Computed values

Compound; Case; Theory; Remark; Result
hydroxylated alpha-phase Al2O3 (0001) with 15.3 × 10¹⁴ bridging OH groups per cm²; "C atom (in a molecule with no bond to the surface; bonded to 2 H and 2 C; one of 2 alike) of intact adsorbed trimethyl(pyrrolidino)silane, adsorbed at an areal density of 0.73/nm²"; r2SCAN ΔSCF on r2SCAN+rVV10 geometries; not checked against measurements; "core-level C 1s binding-energy shift (relative to C bonded to 2 H and 2 C in gaseous SiMe3(NC4H8)) -0.91 eV; initial-state part of the C 1s shift (relative to C bonded to 2 H and 2 C in gaseous SiMe3(NC4H8)) -0.07 eV; final-state (screening) part of the C 1s shift (relative to C bonded to 2 H and 2 C in gaseous SiMe3(NC4H8)) -0.84 eV"
an In vacancy near the interface of Al2O3 on cation-terminated In0.5Ga0.5As(001); 6.4 Å into the In0.5Ga0.5As from interface 2, the lower cation-terminated (001) face of In0.5Ga0.5As against Al2O3, at a site bonded to 4 As; HISS; "one site in one model; a metastable level in HSE06; the defect moves or rebonds away from this site; the same calculation in HSE06 missed its lab check"; "E(+3/+2) − E_V, with E_V of In0.5Ga0.5As 0.80 eV; E(0/-1) − E_V, with E_V of In0.5Ga0.5As 0.40 eV"
O vacancy near the interface of ZrO2/SiO2 on the Si(001) substrate; within amorphous SiO2, 2.3 Å from interface 3 (second SiO2/ZrO2 boundary), 2 Si neighbours at the site; r2SCAN; "one site in one model; shallow levels aren't counted"; q for all E_F within the Si band gap 0.00 e
oxidation of the germanium model compound Ge(OH)3–GeH3 at its Ge–Ge bond by the ClO⁻ anion in water; +3 explicit H2O, 1 M etchant, 1-step oxidation; ωB97M-V/SMD//B3LYP-D4; "this method missed its lab check; only the oxidant's O transfer was searched, and its Cl transfer may be much faster; ωB97M-V's barriers for Ge and SiGe are far above those from measured etch rates"; "ΔE‡_elec(gas) contribution to ΔG‡ (25 °C) -69.9 kJ mol⁻¹; solvation contribution to the Gibbs free energy of activation (implicit solvent, 25 °C) 74.5 kJ mol⁻¹; ZPE contribution to ΔG‡ at 25 °C 12.7 kJ mol⁻¹; thermal enthalpy term in the activation free energy at 25 °C -4.0 kJ mol⁻¹; contribution of the entropy of activation to ΔG‡ at 25 °C (−TΔS‡) 67.1 kJ mol⁻¹"
clean Si(111)(2×2), adatom–rest-atom model; "surface Si atom (bonded to 3 Si, and to F of the adsorbate; 0.3 Å above the adsorbate-free surface's top heavy atom) beside reacted HF (split into F (on Si) and H (on Si)), adsorbed at an areal density of 0.65/nm²"; r2SCAN on r2SCAN+rVV10 geometries; "the real surface's full reconstruction is left out; other products may be lower"; "ground-state Bader charge of Si 0.91 e; Bader charge on core-ionised Si, counting the hole's positive charge 0.26 e"
amorphous GaZnO_x (Ga/Zn = 5/1); "Ga atom (bonded to 4 O; 2.69 Å from the defect) at an O vacancy holding two H (charge +2; as one H on metal and a hydroxyl; the missing O was bonded to 3 Ga; nearest metals Ga at 1.8 Å, Ga at 2.0 Å, Ga at 2.2 Å, Ga at 3.1 Å and Zn at 3.6 Å)"; r2SCAN; "such values missed their lab check; a learned potential made the glass"; "⁷¹Ga quadrupolar coupling constant C_Q 10.1 MHz; quadrupolar asymmetry parameter η_Q 0.51"
Cr on W's site in free-standing monolayer 2H-WTe2; -; dielectric-dependent range-separated hybrid r2SCAN; "a charge is only barely stable; such values missed their lab check"; "donor level (+1/0) above E_v 0.11 eV; donor level (+1/0) below E_c 1.79 eV; ε(+1/0) vs. vacuum -5.09 eV"
amorphous In-Ga-Zn oxide (In:Ga:Zn = 3:2:1); "Zn atom (bonded to 4 O; 3.62 Å from the defect) at an O vacancy (charge +2; the missing O was bonded to 1 In, 1 Ga and 1 Zn; nearest metals Ga at 2.2 Å, In at 2.5 Å, Zn at 2.6 Å, In at 3.1 Å and Ga at 3.5 Å)"; HSE06 on r2SCAN geometries; "such values missed their lab check; a learned potential made the glass"; zinc-67 quadrupolar coupling C_Q 25.4 MHz
clean monoclinic HfO2(001) surface; "surface Hf atom (bonded to 6 O, and to F of the adsorbate; 1.1 Å below the adsorbate-free surface's top heavy atom) beside reacted BF3 (split into BF2 (on Hf and O) and F (on Hf)), adsorbed at an areal density of 0.95/nm²"; HSE06 ΔSCF on r2SCAN+rVV10 geometries; "its lab check passed, but had no case like this; the surface is metastable, as it has a lower form; other products may be lower; less sure for a transition metal in a compound"; E_B(Hf 4f7/2) − E_B(substrate Hf 4f7/2) 0.02 eV
amorphous InZnO_x (In/Zn = 1/3); "In atom (bonded to 6 O; 3.00 Å from the defect) at interstitial H (charge +1; as a hydroxyl; nearest metals Zn at 2.3 Å, Zn at 2.5 Å, In at 2.8 Å, In at 2.8 Å and In at 3.0 Å)"; r2SCAN; "not checked against measurements; a learned potential made the glass; includes a lasting rearrangement of the glass; without the cell's charged background, about 0.2 eV higher per unit of positive charge; with the core hole its sign may differ"; "initial-state contribution to the In 1s binding energy shift from the average over In atoms in the defect-free film 0.03 eV; In 1s binding energy shift in the initial-state approximation, relative to the same atom without the defect 0.18 eV"
Nb-for-N substitution in a suspended h-BN monolayer; -; r2SCAN+rVV10; "the same atoms are lower as another defect; the conduction band edge is a weakly bound state; such values missed their lab check"; "donor level (+1/0) below E_c 4.00 eV; acceptor level (0/-1) below E_c 1.47 eV"
beta-Si3N4; pair made of an oxygen interstitial defect and magnesium at the silicon position, charge -1, spin 1/2, about Cs symmetry, nucleus: Mg with 4 N at 1.91 to 2.22 Å and 1 O at 2.25 Å, part of the defect, 2.25 Å from the atom with the most spin; DD-PBE0 on HSE06 geometries; the isotropic part lacks core polarization; "²⁵Mg Fermi contact term a_iso 2.31 MHz; anisotropic ²⁵Mg hyperfine coupling constant b (A∥ = a + 2b) -0.17 MHz"
exchange reaction SiHCl2CH2CH3(g) + Zn(C2H5)2(g) → SiHCl(CH2CH3)2(g) + Zn(C2H5)Cl(g); -; PBE0-D3(BJ)//ωB97X-D3(BJ); not checked against measurements; Δ_rH(298 K) -75.5 kJ mol⁻¹
diffusion of the pair of substitutional Zr and a vacancy on Al sites along the Σ3 (112)[1-10] symmetric tilt grain boundary in L12 Al3Sc; -; PBEsol; not checked against measurements; "migration energy along [1-10] 2.66 eV; migration energy along [11-1] 2.65 eV; minimum migration barrier over directions, relative to the bulk value 1.60 eV; migration barrier in the easiest direction minus the bulk's, plus the segregation energy -0.62 eV"
GaP; Ni_i diffusion, path: the lowest for long-range travel, charge 0; DD-r2SCAN; not checked against measurements; "E_mig 0.68 eV; activation volume for migration (positive when the barrier increases with pressure) -1.2 Å³; lowest slope of migration energy vs. tensile biaxial strain in the (001) plane among hop orientations 3 meV/%; strain derivative of the migration barrier for biaxial strain in the (001) plane (tensile positive), maximum over orientations 16 meV/%; min. dE_m/dε over orientations (uniaxial stress ∥ [110], tensile ε > 0) -10 meV/%; maximum strain derivative of the migration barrier over orientations, uniaxial stress along [110] (tensile strain positive) 26 meV/%"
aqueous cleavage of the Si-O bond of Si(OH)2-O in the ring Si(OH)2O(Si(OH)2O)3 (a cluster model of SiO2) by water (helped by H3PO4); 3 added explicit waters, c(etchant) = 1 mol/L, along the associative path; ωB97M-V/C-PCM//B3LYP-D4; this method missed its lab check; ΔG of the product complex vs. separated reactants (25 °C) 11.2 kJ mol⁻¹
cubic Y2O3; manganese at the yttrium position, charge +1, spin 3/2, on the Y site with 6 O at a mean 2.28 Å, about S6 symmetry, nucleus: O with 1 Mn at 2.00 Å and 3 Y at 2.34 to 2.36 Å, 2.0 Å from the atom with the most spin, mean of 6 alike; PBEsol on HSE06 geometries; -; "¹⁷O hyperfine coupling (A_xx + A_yy + A_zz)/3 0.25 MHz; ¹⁷O dipolar hyperfine coupling T (A∥ = a_iso + 2T) 3.23 MHz; C_Q(¹⁷O) -4.29 MHz; atomic spin population (Voronoi partitioning) 0.015 electrons"
Pt(cyclo-CCHCHCHCH)(CH3)3* → Pt(CH3)3* + cyclo-CCHCHCHCH* on Pt(111); -; harmonic transition-state theory on r2SCAN+rVV10//rev-vdW-DF2; "the same calculation in rev-vdW-DF2 missed its lab check on barriers; an adsorbate's ring lies on the surface, and has nearly left its metal; a pose with a barely broken bond is lower; the saddle has no imaginary mode on a rigid slab"; "log10 k_fwd (s⁻¹) at 200 °C 9.1; log10 k_fwd (s⁻¹) at 300 °C 9.8; log10 k_fwd (s⁻¹) at 400 °C 10.4"
hydroxylated β-Ga2O3(010) (5.8 terminal OH/nm², 5.8 bridging OH/nm²); "O atom (in C2H6GaO3; bonded to 2 O; accepting an H bond from O) of the adsorbed product of the step O-GaMe2* + O3 → O-GaMe(OOOMe)* (earlier: GaMe3 binds at O-H and loses Me as CH4), adsorbed at an areal density of 0.73/nm²"; HSE06 ΔSCF on r2SCAN+rVV10 geometries; "not checked against measurements; the product may have lower forms; less sure, as electrons probably drifted into a level that the hole pulls down"; core-level O 1s binding-energy shift relative to O bonded to 2 O in gaseous O3 -7.55 eV
short-circuited TiN(111)/HfO2(001)/TiN(111) capacitor with a polar Pca2_1 film and Ti-terminated electrodes; 8 cation planes thick, rock-salt TiN strained to fit the film, abrupt single-domain model, polarization counted from cubic fluorite, with 1/2 O removed and 1/2 F added for each outermost cation at its top interface, polarized away from the top interface; RPBE on r2SCAN+rVV10 geometries; not checked against measurements; shift in the top-electrode electron injection barrier, referenced to the stoichiometric interface 0.17 eV
thermal ALD of Ir on Ir(211) from Ir(EtCp)(cod), then O2, then H2; doses: 10 Pa for 2 s then 100 Pa for 10 s then 100 Pa for 10 s, with 5 s purges, cod: 1,5-cyclooctadiene; a mean-field microkinetic model on r2SCAN+rVV10//rev-vdW-DF2 (worse than guessing on published processes); "this model missed its lab check; every site acts as a step edge in the model; the precursor already loosens a ligand as it lands; the model has no sink for the precursor's carbon, so any that stays limits growth; self-limited growth"; net number of Ir atoms deposited per unit area per cycle at 400 °C 1.4 atoms/nm²
isolated Au adatom on strained Ti(0001) (in-plane ε_xx = ε_yy = −1.5%); -; r2SCAN+rVV10; this method missed its lab check on metal adatoms; adsorption energy relative to the free atom (negative = bound) -4.431 eV
a-SiO2 surface with OH coverage of 4.1 nm⁻²; "etch step (*O)2SiF2 + HCl(g) + NH3(g) → (*O)SiClF2 + *OH + NH3(g) (HCl breaking the Si-O back bond, with NH3 as the proton's relay; once the site has reacted with 1 HF), Si site, starting coordination 2 F (1.57, 1.58 Å) + 2 O (1.60, 1.61 Å), rupture of the 1.61 Å bond, lateral cell area 1.45 nm²"; HSE06-D3(BJ)//r2SCAN+rVV10 with a CCSD(T) cluster correction; "r2SCAN+rVV10 missed its lab check on barriers; a higher saddle may lie on the way; one patch of a glass that a learned potential made; one site of one small amorphous model; the saddle covers only a later part of the step; the surface is metastable, as it has a lower form"; transition-state energy relative to the separated reactants -0.44 eV
a-InGaZnO (In:Ga:Zn = 1:4:1); O atom (bonded to 3 In and 1 Ga at 2.00 to 2.30 Å), pristine structure from quench run 8; HSE06 on r2SCAN geometries; "such values missed their lab check; a learned potential made the glass"; ¹⁷O quadrupole coupling constant (C_Q) 3.48 MHz